| compound | system | functional | remark | Bader charge of Ir (ground state) [e] | Bader charge of Ir (with the core hole, counting its charge) [e] |
|---|---|---|---|---|---|
| clean Ir(111) | surface Ir atom (bonded to 9 Ir, and to N of the adsorbate; 0.1 Å above the adsorbate-free surface's top heavy atom; one of 2 alike) beside the adsorbed product of the step SiMe3* → SiMe2* + Me* (earlier: SiMe3(NMe2) dissociates at its bond to NMe2), coverage = 0.98/nm2 | r2SCAN on r2SCAN+rVV10 geometries | the product may have lower forms | 0.12 | -0.04 |